At the GFN1-xTB (tight binding) level, monoclinic Al$_{2}$As$_{4}$Ga$_{4}$PSb in C2, No. 5 ((001)-plane biaxial strain: -2%) shows an E$_{strain}$ of 5.222 meV/atom and an average in-plane stress (σ$_{xx}$ + σ$_{yy}$)/2 (tensile > 0) of -1.821 GPa.

According to EAM (force field), orthorhombic Ag$_{2}$NiPd in Pmmm, No. 47 ((010)-plane biaxial strain: +0.8%) has an E$_{strain}$ of 0.646 meV/atom and an average in-plane stress (σ$_{xx}$ + σ$_{yy}$)/2 (tensile > 0) of 0.830 GPa.

According to GFN1-xTB (tight binding), Al4PAs2Sb in Pmm2 (+0.8% uniaxial strain along [100]) has an E$_{strain}$ of 0.355 meV/atom and a uniaxial stress σ (positive in tension) of 0.631 GPa.

According to MACE-MPA-0 (machine-learned potential), trigonal In$_{3}$NiPd in P3m1, No. 156 (+1.5% strain along [11$\bar{2}$0], no Poisson relaxation) has an E$_{strain}$ of 1.698 meV/atom and a uniaxial stress σ (positive in tension) of 1.831 GPa.

According to DFT (PBE), Cd3In2SiO8 in Cm (+2% biaxial strain in the (100) plane, other dimensions held) (remark: doubtful) has an E$_{strain}$ of 7.009 meV/atom.

According to rigid-ion Morse (force field), Ba2TiSnO6 in P4/mmm (+1% biaxial strain in the (100) plane) has an E$_{strain}$ of 2.692 meV/atom and an average in-plane stress (σ$_{xx}$ + σ$_{yy}$)/2 (tensile > 0) of 3.161 GPa.

At the Tersoff (force field) level, orthorhombic GeSi in Pmma, No. 51 ((100) plane strained biaxially by +2.4%, remaining dimensions unchanged) shows an E$_{strain}$ of 15.29 meV/atom and an average in-plane stress (σ$_{xx}$ + σ$_{yy}$)/2 (tensile > 0) of 4.552 GPa.

At the DFT (PBE) level, CdZrCSe in P3m1 (+2% uniaxial strain along [0001]) shows an E$_{strain}$ of 0.848 meV/atom and a uniaxial stress σ (positive in tension) of 0.717 GPa.

According to DFT (PBEsol), a sheet of antimony oxysulfide (uniaxial strain ε$_{yy}$ = +2.4%, y in-plane and ⊥ shortest lattice vector) has an E$_{strain}$ of 1.732 meV/atom and a σ$_{2D}$ (uniaxial, tensile positive) of 0.576 N/m.

According to MACE-MPA-0 (machine-learned potential), monoclinic CoNiPt$_{2}$Si$_{4}$ in Pm, No. 6 ((010) plane strained biaxially by -3%, remaining dimensions unchanged) has an E$_{strain}$ of 34.87 meV/atom and an average in-plane stress (σ$_{xx}$ + σ$_{yy}$)/2 (tensile > 0) of -15.05 GPa.

According to MEAM (force field), hexagonal LiMg$_{7}$ in P$\bar{6}$m2, No. 187 ((0001)-plane biaxial strain: +0.5%) has an E$_{strain}$ of 0.233 meV/atom and an average in-plane stress (σ$_{xx}$ + σ$_{yy}$)/2 (tensile > 0) of 0.324 GPa.

According to PBE+D3, rhombohedral HgMgS$_{2}$ in R3m, No. 160 (uniaxial strain ∥ [11$\bar{2}$0]: -1.6%) has an E$_{strain}$ of 0.808 meV/atom and a uniaxial stress σ (positive in tension) of -0.668 GPa.